Calculated properties

intermetallic Cu5Sn2 (Cmcm) by r²SCAN -> min. plasma freq. over all directions 6.70 eV, ωp (maximum over directions) 7.87 eV, ωp (E ∥ a) 7.80 eV, ħω_p,b 6.70 eV, plasma frequency along the c axis 7.87 eV, rms electron velocity at the Fermi level 9.98 10⁵ m/s
intermetallic Sr2AgAl3 (Cm) by r²SCAN -> min. plasma freq. over all directions 2.52 eV, ωp (maximum over directions) 4.24 eV, ωp (E ∥ a) 3.39 eV, ħω_p,b 4.24 eV, plasma frequency along the c axis 2.71 eV, rms electron velocity at the Fermi level 4.26 10⁵ m/s
Zr2ZnAs (zirconium zinc arsenide) (P4/nmm) by r²SCAN -> min. plasma freq. over all directions 2.04 eV, ωp (maximum over directions) 4.08 eV, ωp (E ∥ a) 4.08 eV, ħω_p,b 4.08 eV, plasma frequency along the c axis 2.04 eV, rms electron velocity at the Fermi level 3.54 10⁵ m/s
Sc5AsSe5 (C2/m) by r²SCAN+rVV10 -> min. plasma freq. over all directions 2.97 eV, ωp (maximum over directions) 3.73 eV, ωp (E ∥ a) 2.99 eV, ħω_p,b 3.73 eV, plasma frequency along the c axis 3.47 eV, rms electron velocity at the Fermi level 5.45 10⁵ m/s
κ-Zr9Mo4Co by r²SCAN -> min. plasma freq. over all directions 1.90 eV, ωp (maximum over directions) 2.07 eV, ωp (E ∥ a) 1.90 eV, ħω_p,b 1.90 eV, plasma frequency along the c axis 2.07 eV, rms electron velocity at the Fermi level 1.84 10⁵ m/s
Co6Si2B (P-62m) by r²SCAN -> min. plasma freq. over all directions 0.81 eV, ωp (maximum over directions) 3.58 eV, ωp (E ∥ a) 0.81 eV, ħω_p,b 0.81 eV, plasma frequency along the c axis 3.58 eV, rms electron velocity at the Fermi level 1.91 10⁵ m/s
TaRu5 (P-62m) by r²SCAN -> min. plasma freq. over all directions 4.81 eV, ωp (maximum over directions) 5.16 eV, ωp (E ∥ a) 4.81 eV, ħω_p,b 4.81 eV, plasma frequency along the c axis 5.16 eV, rms electron velocity at the Fermi level 3.52 10⁵ m/s
Ho5S7 (holmium sulfide) (C2/m) by r²SCAN -> min. plasma freq. over all directions 0.97 eV, ωp (maximum over directions) 3.39 eV, ωp (E ∥ a) 1.56 eV, ħω_p,b 3.39 eV, plasma frequency along the c axis 1.09 eV, rms electron velocity at the Fermi level 6.23 10⁵ m/s
Sc3Ni2Zn9 (Immm) by r²SCAN -> min. plasma freq. over all directions 3.84 eV, ωp (maximum over directions) 4.50 eV, ωp (E ∥ a) 4.50 eV, ħω_p,b 3.88 eV, plasma frequency along the c axis 3.84 eV, rms electron velocity at the Fermi level 3.88 10⁵ m/s
Bi3PS2 (C2/c) by r²SCAN+rVV10 -> min. plasma freq. over all directions 4.30 eV, ωp (maximum over directions) 5.87 eV, ωp (E ∥ a) 5.77 eV, ħω_p,b 4.30 eV, plasma frequency along the c axis 5.11 eV, rms electron velocity at the Fermi level 7.61 10⁵ m/s